DFT results

SiC3 [Cc, no. 9]
functional: DFT (PBEsol)
remark: doubtful: it includes the strain energy of another functional's geometry
mixing enthalpy (reference states: Si and C, both in space group Ia-3): 62.61 meV/atom

SiC [Iba2]
functional: DFT (r2SCAN)
remark: doubtful
mixing enthalpy (reference states: Si and C, both in space group Ia-3): -40.43 meV/atom

Si7C [R3, no. 146]
functional: PET-OMat-S (machine-learned potential)
mixing enthalpy (reference states: Si and C, both in space group Ia-3): 46.38 meV/atom